the gas-phase dissociation InMe(OSiMe3) → InMe + OSiMe3 by ωB97M-V//ωB97X-D3(BJ) (remark: not checked against measurements) => dissociation energy at 0 K 2.64 eV
the gas-phase dissociation InMeI → InMe + I by CCSD(T)//ωB97X-D3(BJ) (remark: not checked against measurements) => dissociation energy at 0 K 1.55 eV
cleavage of the ZrCl₂–H bond in gas-phase ZrHCl₂ by CCSD(T)//ωB97X-D3(BJ) (remark: not checked against measurements) => dissociation energy at 0 K 3.11 eV
the gas-phase dissociation SeF2 → SeF + F by CCSD(T)//ωB97X-D3(BJ) (remark: not checked against measurements) => dissociation energy at 0 K 3.57 eV
the gas-phase dissociation MoOBr4 → MoBr4 + O by B2GP-PLYP-D3(BJ)//ωB97X-D3(BJ) (remark: not checked against measurements) => dissociation energy at 0 K 4.99 eV
gas-phase dissociation TaF5(NMe3) → TaF4(NMe3) + F by B2GP-PLYP-D3(BJ)//ωB97X-D3(BJ) (remark: not checked against measurements) => dissociation energy at 0 K 6.30 eV
cleavage of the GeF₃(OH₂)–F bond in gas-phase GeF₄(OH₂) by B2GP-PLYP-D3(BJ)//ωB97X-D3(BJ) (remark: not checked against measurements) => dissociation energy at 0 K 5.21 eV
gas-phase dissociation SiPhF2 → SiPhF + F by ωB97M-V//ωB97X-D3(BJ) (remark: not checked against measurements) => dissociation energy at 0 K 4.88 eV
gas-phase dissociation Co(CO)2(NO)(NCMe) → Co(CO)(NO)(NCMe) + CO, NCMe: acetonitrile by PBE0-D3(BJ)//ωB97X-D3(BJ) (remark: not checked against measurements) => dissociation energy at 0 K 1.27 eV
cleavage of the WOF₃–F bond in gas-phase WOF₄ by B2GP-PLYP-D3(BJ)//ωB97X-D3(BJ) (remark: not checked against measurements) => dissociation energy at 0 K 5.59 eV
cleavage of the ZrBr₂–O bond in gas-phase ZrOBr₂ by r2SCAN-D4//ωB97X-D3(BJ) (remark: not checked against measurements) => dissociation energy at 0 K 7.58 eV
cleavage of the CoCl(NH₃)–Cl bond in gas-phase CoCl₂(NH₃) by B2GP-PLYP-D3(BJ)//ωB97X-D3(BJ) (remark: not checked against measurements; spin-contaminated) => dissociation energy at 0 K 3.43 eV
gas-phase dissociation GeMe2(NH2)2 → GeMe2(NH2) + NH2 by PBE0-D3(BJ)//ωB97X-D3(BJ) (remark: not checked against measurements) => dissociation energy at 0 K 3.59 eV
gas-phase dissociation AlMe2(dmp) → AlMe(dmp) + CH3, dmp: 3-dimethylaminopropyl by ωB97M-V//ωB97X-D3(BJ) (remark: not checked against measurements) => dissociation energy at 0 K 3.81 eV
bond scission in a free FeBr₂(CO) molecule to form FeBr₂ and CO by CCSD(T)//ωB97X-D3(BJ) (remark: not checked against measurements) => dissociation energy at 0 K 0.55 eV
the gas-phase dissociation InMeCl2 → InCl2 + CH3 by B2GP-PLYP-D3(BJ)//ωB97X-D3(BJ) (remark: not checked against measurements) => dissociation energy at 0 K 2.61 eV
the gas-phase dissociation GeH3(OiPr) → GeH3 + OiPr by CCSD(T)//ωB97X-D3(BJ) (remark: not checked against measurements) => dissociation energy at 0 K 3.85 eV
cleavage of the NbO–Cl bond in gas-phase NbOCl by CCSD(T)//ωB97X-D3(BJ) (remark: not checked against measurements; some of this molecule's thresholds have a large triples correction) => dissociation energy at 0 K 4.44 eV
the gas-phase dissociation In(NMe2)2 → In(NMe2) + NMe2 by B2GP-PLYP-D3(BJ)//ωB97X-D3(BJ) (remark: not checked against measurements) => dissociation energy at 0 K 0.58 eV
cleavage of the TaCl₂(OH)–Cl bond in gas-phase TaCl₃(OH) by PBE0-D3(BJ)//ωB97X-D3(BJ) (remark: not checked against measurements; a ground state's spin is unsure) => dissociation energy at 0 K 4.35 eV
the gas-phase dissociation GeHEt3 → GeHEt2 + C2H5 by ωB97M-V//ωB97X-D3(BJ) (remark: not checked against measurements) => dissociation energy at 0 K 3.22 eV
gas-phase dissociation Zr(NH2)2(NMe2) → Zr(NH2)2 + NMe2 by B2GP-PLYP-D3(BJ)//ωB97X-D3(BJ) (remark: not checked against measurements; a ground state's spin is unsure) => dissociation energy at 0 K 4.15 eV
gas-phase dissociation Si(CH2tBu)(OMe)3 → Si(OMe)3 + CH2tBu by B2GP-PLYP-D3(BJ)//ωB97X-D3(BJ) (remark: not checked against measurements) => dissociation energy at 0 K 3.96 eV
the gas-phase dissociation AlBr3(thf) → AlBr2(thf) + Br, thf: tetrahydrofuran by r2SCAN-D4//ωB97X-D3(BJ) (remark: not checked against measurements) => dissociation energy at 0 K 4.50 eV